Calculated properties

AlIn₂HTe₄ (Cm) was studied in r2SCAN, where its total magnetic moment per atom equals 0.00 Bohr magnetons per atom.

CoIBr (I2₁2₁2₁) was studied in r2SCAN, where its total magnetic moment per atom equals 0.00 Bohr magnetons per atom.

HgF₂ (mercury(II) fluoride) (I4/mcm) was studied in PBE, where its total magnetic moment per atom equals 0.00 Bohr magnetons per atom.

NiKO₃ (P6₃/mmc) was studied in r²SCAN+U (remark: the magnetic order is undecided), where its total magnetic moment per atom equals 0.20 Bohr magnetons per atom.

LiOH·H₂O (C2/m) was studied in HSE06, where its total magnetic moment per atom equals 0.00 Bohr magnetons per atom.

Mo₂Cs₃Cl₉ (R3m) was studied in r²SCAN+rVV10, where its total magnetic moment per atom equals 0.00 Bohr magnetons per atom.

Cu₂YBaGe₂ (P3̄m1) was studied in r2SCAN, where its total magnetic moment per atom equals 0.00 Bohr magnetons per atom.

Within r2SCAN, PbCdSe₂O₈ (P321) is found to have a total magnetic moment per atom of 0.00 Bohr magnetons per atom.

Pa₂BaO₆ (P3̄1m) was studied in r2SCAN, where its total magnetic moment per atom equals 0.00 Bohr magnetons per atom.

FeNbVO6 (P42nm) was studied in r²SCAN+U, where its total magnetic moment per atom equals 0.00 Bohr magnetons per atom.

SiBN₂H (P2₁) was studied in r2SCAN, where its total magnetic moment per atom equals 0.00 Bohr magnetons per atom.

BeLa₂Si₃O₁₀ (P3₂) was studied in r2SCAN, where its total magnetic moment per atom equals 0.00 Bohr magnetons per atom.

Within r²SCAN+rVV10, TiCuSiAs (P4/nmm) is found to have a total magnetic moment per atom of 0.00 Bohr magnetons per atom.

ScAg₃Cl₆ (R3̄) was studied in r²SCAN+rVV10, where its total magnetic moment per atom equals 0.00 Bohr magnetons per atom.

Within r²SCAN+rVV10, delafossite copper scandium oxide (R3̄m) is found to have a total magnetic moment per atom of 0.00 Bohr magnetons per atom.

Within r2SCAN, Ni₅Hf₄Tm (Amm2) (remark: 4f moments left out) is found to have a total magnetic moment per atom of 0.00 Bohr magnetons per atom.

Within r2SCAN, AuTlF₄ (P4/m) is found to have a total magnetic moment per atom of 0.00 Bohr magnetons per atom.

SnRh₃ (Pm3̄m) was studied in r2SCAN, where its total magnetic moment per atom equals 0.00 Bohr magnetons per atom.

La₂O₃Te (Cc) was studied in r²SCAN+rVV10, where its total magnetic moment per atom equals 0.00 Bohr magnetons per atom.

β-antimony(III,V) oxide was studied in r²SCANh, where its total magnetic moment per atom equals 0.00 Bohr magnetons per atom.

VLuO₃ perovskite was studied in PBE, where its total magnetic moment per atom equals 0.40 Bohr magnetons per atom.

Within r2SCAN, CrUC₂ (Pnma) is found to have a total magnetic moment per atom of 0.00 Bohr magnetons per atom.

Within r2SCAN, Er3Ni3AlSi2 (Amm2) (remark: 4f moments left out) is found to have a total magnetic moment per atom of 0.00 Bohr magnetons per atom.

Within r2SCAN, SnBeYb (P6₃mc) is found to have a total magnetic moment per atom of 0.00 Bohr magnetons per atom.

Within r²SCAN+D4, LiGeI₃ (R3m) is found to have a total magnetic moment per atom of 0.00 Bohr magnetons per atom.

LiCs₂BS₃ (Pc) was studied in PBE, where its total magnetic moment per atom equals 0.00 Bohr magnetons per atom.

Within PBE, RhTa₄B₄ (Immm) is found to have a total magnetic moment per atom of 0.00 Bohr magnetons per atom.

CeRuRh2B (P4/mmm) was studied in r2SCAN, where its total magnetic moment per atom equals 0.09 Bohr magnetons per atom.

Au₃KRb₂P₂ (R3̄m) was studied in r²SCAN+rVV10, where its total magnetic moment per atom equals 0.00 Bohr magnetons per atom.

FeK₂IO₆ (Fm3̄m) was studied in r2SCAN, where its total magnetic moment per atom equals 0.00 Bohr magnetons per atom.

MnCsCl₄ (R3̄) was studied in r²SCAN+U+rVV10, where its total magnetic moment per atom equals 0.67 Bohr magnetons per atom.

SrGeN₂ (I4̄m2) was studied in r2SCAN, where its total magnetic moment per atom equals 0.00 Bohr magnetons per atom.